DFT results

We ran r2SCAN on In4SiO8 (space group C2/m) and found that its E_f is -1.9 eV per atom.

When In2HfSe3 (space group P21/m) is calculated with rev-vdW-DF2, the E_f is -0.8 eV per atom.

We ran AM05 on TiRu6Si5 (space group Cmmm) (remark: doubtful: it includes the strain energy of another functional's geometry) and found that its E_f is -0.8 eV per atom.

When Ta3W3Ru2 (space group Immm) is calculated with HSE06, the E_f is -0.1 eV per atom.

We ran rSCAN on ordered W0.5Mo0.5Se2 (space group Cmm2) (remark: doubtful: it includes the strain energy of another functional's geometry) and found that its E_f is -0.7 eV per atom.

When Cd5MgS3Se3 (space group P3m1) is calculated with r2SCAN+D3(BJ), the E_f is -0.9 eV per atom.

When MoRh6Sn (space group P4/mmm) is calculated with r2SCAN, the E_f is -0.3 eV per atom.

We ran vdW-DF2 on Hf2V2C3N (space group R-3m) and found that its E_f is -0.9 eV per atom.

When H4CoO2Br2 (space group C2/m) is calculated with PBEsol, the E_f is -0.9 eV per atom.

We ran TM on Ba3ScTi2O9 (space group P-3m1) (remark: doubtful: it includes the strain energy of another functional's geometry) and found that its E_f is -3.2 eV per atom.

We ran MACE-MPA-0 (machine-learned potential) on W2Co3Ni3 (space group R32) and found that its E_f is 0.0 eV per atom.

When Na2MgBr2Cl2 (space group I4/mmm) is calculated with r2SCAN, the E_f is -1.9 eV per atom.

When uranium dodecaboride (space group Fm-3m) is calculated with r2SCAN+D3(BJ), the E_f is -0.3 eV per atom. As measured, UB12 (Fm-3m) has a formation enthalpy of -433.2 kJ/mol (298 K).

We ran PET-OMAD-S (machine-learned potential) on Sr2SnP2 (space group Immm) and found that its E_f is -0.9 eV per atom.

When BaPdS3 (space group P63/mmc) is calculated with r2SCAN, the E_f is -1.1 eV per atom.

We ran PBEsol on PdNi2AuIn6 (space group Pm) and found that its E_f is -0.2 eV per atom.